Simulation summary

Calculations on GaCuNiSr (R3m) with PBEsol yield a lowest ω_opt(Γ) (< 0 if imaginary) of 70.03 cm⁻¹.
Calculations on Y₂Ba₂O₅ (C2/m) with r2SCAN yield a lowest ω_opt(Γ) (< 0 if imaginary) of 86.51 cm⁻¹.